Computed values

r2SCAN+U run on Rb3FeO3 (C2/m) finished: bulk/shear modulus ratio = 2.58, speed of longitudinal sound waves = 3.76 km/s, transverse acoustic velocity = 1.90 km/s, Debye velocity = 2.13 km/s, θ_D = 233 K, minimal lattice thermal conductivity (k_min) = 0.57 W/(m K)
r2SCAN run on intermetallic AgAu2Zn8 (Immm) (remark: metallic, and in good metals electrons carry most of the heat) finished: bulk/shear modulus ratio = 3.77, speed of longitudinal sound waves = 3.71 km/s, transverse acoustic velocity = 1.64 km/s, Debye velocity = 1.85 km/s, θ_D = 221 K, minimal lattice thermal conductivity (k_min) = 0.62 W/(m K)
r2SCAN+rVV10 run on cadmium zinc tin antimonide CdZnSn2Sb4 (I-4) finished: bulk/shear modulus ratio = 2.05, speed of longitudinal sound waves = 3.69 km/s, transverse acoustic velocity = 2.01 km/s, Debye velocity = 2.24 km/s, θ_D = 209 K, minimal lattice thermal conductivity (k_min) = 0.42 W/(m K)
r2SCAN run on ZrTa(PO4)3 (R3c) finished: bulk/shear modulus ratio = 2.35, speed of longitudinal sound waves = 6.44 km/s, transverse acoustic velocity = 3.36 km/s, Debye velocity = 3.76 km/s, θ_D = 455 K, minimal lattice thermal conductivity (k_min) = 1.2 W/(m K)